Calculated properties

Task: estimate the r²SCAN result for the recoil ejection of Ge from the surface of H-terminated Ge(111) (one H per surface Ge atom) (kick along the outward normal to the Ge atom, which has 4 Ge-Ge bonds to the surface and lies 2.34 Å below the highest atom, 1.25 nm² cell at 0 K).
Answer: mean length of its Ge-Ge bonds to the surface (before the kick) 2.44 Å